Calculated properties

compound & symmetry & functional & result \\
\hline
K$_{2}$LiRhBr$_{6}$ & P$\bar{3}$m1, no. 164 & hybrid DFT (HSE06) & calculated direct band gap 2.90 eV \\
CaAlGe & I41md & DFT (r2SCAN) & heat of formation -0.51 eV/atom \\
Li$_{7}$Fe$_{6}$O$_{13}$ & R$\bar{3}$, no. 148 & r2SCAN+U & average volume per atom 8.9 Å3/atom \\
W$_{4}$NiP & P4/mcc, no. 124 & DFT (r2SCAN) & density 16.34 g cm⁻³; E$_{hull}$ (compound itself excluded from the hull) 141 meV atom⁻¹; cohesive energy per atom 6.71 eV/atom; density of states at the Fermi level 0.47 per eV per atom \\